First-principles data

## Ac2MgO4 (space group I4/mmm, tetragonal)
r2SCAN+U+rVV10 results
net magnetic moment: 0.00 μB per atom

## ZrNb3Ru4 (space group Im-3m, cubic)
GGA-PBE results
net magnetic moment: 0.00 μB per atom

## NH4Br3 (space group Cm, monoclinic)
r2SCAN+rVV10 results
net magnetic moment: 0.00 μB per atom

## silver ferrite (AgFeO2) (space group I-4m2, tetragonal)
r2SCAN+U results
net magnetic moment: 0.00 μB per atom

## Mn4SnSb3 (space group P-6m2)
r²SCAN results
net magnetic moment: 1.81 μB per atom

## Li3NiGa2 (space group Imm2, orthorhombic)
r²SCAN results
net magnetic moment: 0.00 μB per atom

## K2CaSe2 (space group P-3m1, trigonal)
r2SCAN+rVV10 results
net magnetic moment: 0.00 μB per atom

## LiLaO2 (space group P3m1)
r2SCAN+rVV10 results
net magnetic moment: 0.00 μB per atom